| compound | space group | system | functional | remark | result |
|---|---|---|---|---|---|
| Si(110) bearing one H per top Si atom, following adsorption of 4.8 HCl per nm² | - | removal of one surface atom as SiCl4(g), cell area 1.25 nm² | HSE06//r2SCAN+rVV10 | not checked against measurements; a rebuilt layer, which a real surface needn't reach; an upper bound | energy cost of removal at the easiest site found, with any ligands abstracted from the surface 1.68 eV |
| *BBB → *B2 + *B on Al₃Ti(110) (Al-terminated) | - | - | RPBE//rev-vdW-DF2 | the surface itself rearranges; the saddle has no imaginary mode on a rigid slab | transition-state energy relative to the adsorbed reactant 1.37 eV |
| reaction cyclo[C(CH3)(O)CHCHCHCH]* → (MeCp)* + O* on Ir(111) | - | - | optB88-vdW//rev-vdW-DF2 | the same calculation in rev-vdW-DF2 missed its lab check | transition-state energy relative to the adsorbed reactant 0.90 eV |
| Mg at the Σ3 (112)[1-10] symmetric tilt grain boundary in fcc Al | - | one solute atom per 0.78 nm² | r2SCAN | only its sign was checked against measurements | Δ(2γ_int) per solute atom in the Rice-Wang model, solute in the as-cleaved position (negative = embrittling) 0.01 eV; work of separation with solute minus that without, per area (solute not moved to another surface site after cleavage) 0.00 J/m² |
| Al-terminated RuAl(100) slab with adsorbed cyclo[CH₂CH₂CH₂CH₂CH₂CH] | - | - | rev-vdW-DF2 | this method missed its lab check | formation energy (reference species: CH₄(g), H₂(g)) 3.67 eV |
| aqueous conversion of [Zr(HPO4)(OH)2(H2O)3] (pentagonal bipyramidal, singlet, ligand bound by 2 phosphoryl O, protonated at phosphoryl O) to [Zr(H2PO4)(OH)3(H2O)2] (octahedral, singlet, ligand bound by 1 phosphoryl O, protonated at phosphoryl O ×2) | - | balanced by liquid water; ligand, in any protonation state: phosphate | LC-ωPBE-D3(BJ)/SMD//B3LYP-D4 with no outer waters | not checked against measurements | standard Gibbs energy difference (products − reactants) at 25 °C -2.2 kJ mol⁻¹ |
| reaction H2O* + O* → 2 OH* on Mo/Si-terminated tetragonal MoSi2(110) | - | - | harmonic transition-state theory on rev-vdW-DF2 | this method missed its lab check on barriers; a lower minimum lies just before the saddle | log10(k_f/s⁻¹) at 200 °C, per site at unit coverages 9.8; log10(k_f/s⁻¹) at 300 °C, per site at unit coverages 10.1; log10(k_f/s⁻¹) at 400 °C, per site at unit coverages 10.3 |
| thermal ALD of IrAl on Al/Ir-terminated IrAl(110) from IrF6, then Al(CH3)3, then H2 | - | doses: 10 Pa for 2 s then 100 Pa for 10 s then 100 Pa for 10 s, with 5 s purges | a mean-field microkinetic model on rev-vdW-DF2 (worse than guessing on published processes) | this model missed its lab check; some by-products' volatility is assumed; saturation is unsure, as dense layers rebuild the surface; by-products leave only because the model's crowding weakens their binding; self-limited growth, off the film's composition; the outcome rests on a by-product's vapour pressure, which is very unsure | net growth per cycle (GPC) of Al at 400 °C 6.4 atoms/nm²; net growth per cycle (GPC) of Ir at 400 °C 4.3 atoms/nm² |
| a-C:H with a hydrogen content of 36 at.% (simulation cell C₉₆H₅₄) | - | one H2O molecule, static geometry at the minimum-energy site of one simulation cell, centre 2.38 Å from the closest atom of the guest-free glass, closest contact H···H = 2.19 Å | r2SCAN+rVV10 | the glass is a bond-switching model; for the intact gas, which may also react with the glass | 7th highest guest harmonic frequency in the frozen-host approximation 170 cm^-1; 8th highest guest harmonic frequency in the frozen-host approximation 130 cm^-1; 9th highest guest harmonic frequency in the frozen-host approximation 80 cm^-1 |
| gas-phase dissociative ionization e⁻ + Mo(O)EtCl → Mo(O)Et + Cl⁺ + 2 e⁻ | - | - | ωB97M-V//ωB97X-D3(BJ) | not checked against measurements; a ground state's spin is unsure | thermochemical onset at 0 K 17.68 eV |
| pristine GaP(110) | - | recoil ejection of P from the surface, P atom 0.01 Å below the topmost atom, with 3 P-Ga bonds to the surface, recoil along the outward surface normal, 1.25 nm² cell, 0 K | r2SCAN | - | mean length of its P-Ga bonds to the surface (before the kick) 2.33 Å; atoms-in-molecules (AIM) charge on the kicked P before the impulse -0.76 e; mean Bader charge on the bonded Ga neighbors before the kick 0.81 e |
| In-Ga-Zn oxide (amorphous, 2:2:1 metal atomic ratio) | - | Zn atom (bonded to 5 O; 2.47 Å from the defect) at interstitial H (charge -1; as a hydroxyl; nearest metals Zn at 2.5 Å, Ga at 2.5 Å, In at 2.8 Å, Zn at 2.8 Å and In at 3.0 Å) | r2SCAN | such values missed their lab check; a learned potential made the glass; metals trap two of the electrons, and in HSE06 such forms are almost never as stable as charge +1 | ⁶⁷Zn quadrupole coupling constant (C_Q) 11.0 MHz; electric field gradient asymmetry parameter 0.20 |
| gaseous YOCl | - | name: chlorooxoyttrium | binary-encounter-Bethe (BEB) theory on Hartree-Fock orbitals with an ωB97M-V threshold | not checked against measurements; Hartree-Fock's electronic state may differ from DFT's | Maxwellian electron-impact ionization rate coefficient at T_e = 2 eV 3.6e-16 m³/s; Maxwellian electron-impact ionization rate coefficient at T_e = 3 eV 2.8e-15 m³/s; Maxwellian electron-impact ionization rate coefficient at T_e = 5 eV 1.7e-14 m³/s; Maxwellian electron-impact ionization rate coefficient at T_e = 10 eV 7.7e-14 m³/s |
| bare TiN(100) surface | - | reaction MoF6 → MoF6* (between the inhibitors) at a full inhibitor layer of aniline (bound by aniline → C6H6N* + ½ H2; 4.5 per nm²), less one molecule per cell,, cell footprint 1.78 nm², gas pressure set to 10 Pa | transition-state theory on rev-vdW-DF2//r2SCAN+rVV10 | not checked against measurements; from a constrained structure, not a true saddle; the adsorbed precursor is ionized, so this holds only at about one per cell; the top may be a constrained point on the way into the layer; with estimated vibrations | log₁₀ of the net reaction rate per surface site (s⁻¹) at 250 °C, side reactions ignored 4.2; log₁₀ of the net reaction rate per surface site (s⁻¹) at 400 °C, side reactions ignored 4.1; log₁₀ of the net reaction rate per surface site (s⁻¹) at 550 °C, side reactions ignored 4.1 |
| gas-phase negative-ion formation process AlI + e⁻ → I + Al⁻ | - | - | PBE0-D3(BJ)//ωB97X-D3(BJ) | not checked against measurements | thermochemical onset at 0 K 3.16 eV |
| aqueous-phase scission of the Si-O linkage by HF₂⁻ in the Si(CH₃)₂(OH)-OH cluster representing an organosilicate low-κ dielectric | - | explicit solvation by 3 further H2O, 1 mol dm⁻³ etchant, associative mechanism as an alternative to the lowest route found | PBE0-D3(BJ)/SMD//B3LYP-D4 | this method missed its lab check | activation free energy at 25 °C (largest rise from the reactants or any earlier minimum) 71.8 kJ mol⁻¹ |
| gas-phase dissociative ionization e⁻ + ZnEt(NEtMe) → ZnEt⁺ + NEtMe + 2 e⁻ | - | - | B2GP-PLYP-D3(BJ)//ωB97X-D3(BJ) | not checked against measurements | thermochemical onset at 0 K 9.90 eV |
| an isolated pair of neutral Xe and Tl atoms | - | lowest electronic state found, classical scattering by the repulsive part of the potential, by centre-of-mass energy | scalar-relativistic MP2 | not checked against measurements; less sure, as one determinant describes the pair poorly | diffusion cross section at 1000 eV 2.37 Å²; diffusion cross section at 3000 eV 1.32 Å² |
| amorphous Si₂N₂O surface with 1.7 NH₂/nm², 3.4 OH/nm² and 3.4 NH/nm² | - | etch step (*NH)2(*O)Si(OH) + HF(g) → (*NH)2(*O)SiF + H2O(g) (HF replacing OH), cleavage of the 1.62 Å bond of the Si initially coordinated by O at 1.62 and 1.66 Å and N at 1.70 and 1.73 Å, cell area 1.18 nm² | rev-vdW-DF2//r2SCAN+rVV10 | not checked against measurements; one patch of a glass that a learned potential made; one site of one small amorphous model; the surface is metastable, as it has a lower form | adsorption energy E_ads before reaction (negative = exothermic) -0.61 eV |
| amorphous phase of InGaZnO₄ (3 K/ps quench) | - | O atom (bonded to 1 In and 2 Ga; 2.78 Å from the defect) at an O vacancy holding one H (charge -1; as H on metal; the missing O was bonded to 1 Ga and 2 Zn; nearest metals Ga at 1.8 Å, Zn at 2.0 Å, Zn at 2.7 Å, Ga at 3.0 Å and Ga at 3.3 Å) | r2SCAN | not checked against measurements; a learned potential made the glass; metals trap two of the electrons, and in HSE06 such forms are almost never as stable as charge +1; includes a lasting rearrangement of the glass; without the cell's charged background, about 0.2 eV higher per unit of positive charge; with the core hole its sign may differ | O 1s BE shift (initial state only) vs. mean O BE of the defect-free film -0.04 eV; defect-induced initial-state shift in the O 1s binding energy of the same atom -0.03 eV |
| h-BN | P63/mmc | Ce on B's site | r2SCAN+rVV10 with HSE06 band edges | not checked against measurements | ZPL energy for electron capture by the +1 charge state 2.97 eV; Franck–Condon relaxation energy on electron trapping by the +1 charge state 0.54 eV; mean energy of the phonons coupled to electron capture by a center of charge +1 100 meV; Huang–Rhys factor (lower bound) for electron capture in the +1 charge state 5.4; classical activation energy for non-radiative electron capture by a centre of charge +1 2.73 eV; photoluminescence linewidth at 300 K for recombination of a conduction-band electron with the defect in charge state +1 0.56 eV |
| bare monoclinic HfO₂(1̄11) substrate | - | ordered monolayer of the alcohol C4H10O (R-OH → RO* + H*, R = butyl, H* on a surface anion), coverage 2.29 molecules nm⁻², 1 per surface cell | BEEF-vdW on rev-vdW-DF2 geometries | not checked against measurements | per-molecule reaction energy ΔE_r (from the uncoated surface and gaseous reactant, ΔE_r < 0 favorable) -1.47 eV |
| bare Cu(111) | - | ordered monolayer of the thiol C6H5F9S (R-SH → RS* + ½ H2, R = 1H,1H,2H,2H-perfluorohexyl), 3.04 molecules per nm², 1 per cell | BEEF-vdW on rev-vdW-DF2 geometries | not checked against measurements | bare-surface work function Φ_0 4.97 eV |
| α-cristobalite SiO₂(101) surface with 4.9 single silanol groups per nm² | - | Cl atom (in BCl3HHfO2; bonded to Hf; one of 3 alike) of the adsorbed product of the step B-O-H* + HfCl4 → B-O-HfCl3* + HCl (earlier: BCl3 binds at O-H and loses Cl as HCl, then H2O replaces the grafted group's Cl with OH, releasing HCl (twice)), surface concentration Γ = 0.61 nm⁻² | r2SCAN+rVV10 | the product may have lower forms | length of the Cl–Hf bond 2.32 angstrom; vertical offset Δz from the highest non-H atom of the pre-adsorption surface 4.3 angstrom |